Computed values

Q: What does GFN1-xTB (tight binding) give for ZrTi7Se8 (space group Cm) (remark: doubtful: it includes the strain energy of another functional's geometry)?
A: The mixing energy relative to TiSe and ZrSe in the Pnma structure is -232.0 meV atom⁻¹.